{"compound": "(NH4)2VOF4", "space_group": "#33", "system": "(1 1 0) face, terminated by H (out of NH2O) over NHO (out of NH2O) and HF, from the bulk band edges", "method": "HSE06", "electron affinity [eV]": 2.23}
{"compound": "Sr13Rh2", "space_group": "#2", "system": "(1 1 1) face, terminated by Sr over Sr, Sr, Sr, Sr, Sr and Rh", "method": "r2SCAN", "surface energy [J/m²]": 0.36}
{"compound": "La3SbN2", "space_group": "Pmmn", "system": "(011) surface, ending in Sb over 2 La", "method": "r2SCAN", "outer atoms move out from slab middle (Sb) [Å]": -0.34}
{"compound": "LiCuCO3", "space_group": "#14", "system": "zinc dopant on a lithium site, in the growth regime where the defect forms most readily", "method": "r2SCAN with HSE06 band edges", "formation energy with Fermi level in mid gap [eV]": 2.21}
{"compound": "Ca4MgS5", "space_group": "#71", "system": "(0 1 1) face, terminated by half a plane of Mg over S, from the bulk band edges", "method": "HSE06", "electron affinity [eV]": 2.25}
{"compound": "K2AgSb", "space_group": "Cmcm", "system": "Ba on K's site", "method": "DD-RSH-CAM", "transition level above valence band (+1/0) [eV]": 2.04, "transition level below conduction band (+1/0) [eV]": 0.05}
{"compound": "Na3Tm2InSe6", "space_group": "#12", "system": "vacant selenium site, Wyckoff position 8j (0.24, 0.34, 0.73)", "method": "DD-RSH-CAM", "remark": "further charges may be stable; 4f levels left out", "transition level above valence band (+2/0) [eV]": 1.76, "transition level below conduction band (+2/0) [eV]": 0.91}
{"compound": "2H-barium nickelate", "space_group": "#194", "system": "hydrogen interstitial", "method": "r2SCAN with HSE06 band edges", "unpaired electrons (charge +1)": 0.00, "unpaired electrons (charge 0)": 1, "unpaired electrons (charge -1)": 2}
{"compound": "LiIrB", "space_group": "#70", "system": "(0 1 0) face, terminated by half a plane of Li over B", "method": "r2SCAN", "work function [eV]": 3.61}
{"compound": "α-vanadium(V) oxide", "system": "hydrogen interstitial, in the growth regime where the defect forms most readily", "method": "r2SCAN+rVV10 with HSE06 band edges", "formation energy with Fermi level at valence band top (charge +1) [eV]": -2.25, "formation energy with Fermi level at valence band top (charge 0) [eV]": 0.21}
{"compound": "CaMg3GeN4", "space_group": "Cm", "system": "Mg vacancy, site 2a at 0.79 0 0.15", "method": "r2SCAN with HSE06 band edges", "emission width at 300 K (electron capture at charge -1) [eV]": 0.45}
{"compound": "beta-yttrium pyrosilicate", "space_group": "#12", "system": "hydrogen interstitial, in the growth regime where the defect forms most readily", "method": "r2SCAN with HSE06 band edges", "formation energy with Fermi level in mid gap [eV]": 1.21}